Within HSE06, interstitial Au in monoclinic HfO2 (P21/c) (net spin 0 μB at charge +1 and 1 μB at charge 0) (remark: one charge is never the lowest (negative U); the host also self-traps holes; such energies were too low in their lab check) is found to have a vertical PL energy, valence band hole captured by the defect at q = 0 of 2.93 eV and an optical ionization energy (vertical) for hole detrapping from charge +1 of 5.28 eV.